Within DFT-r2SCAN, the (10-10) surface of Sc6FeAs2 [P-62m] is found to have a r2SCAN molecular adsorption energy of H₂ of -0.15 eV.